DFT results

DFT-r2SCAN predicts that the (101) surface of Ga2Nb5Sb (I4/mcm) has a surface energy of 2.31 J/m².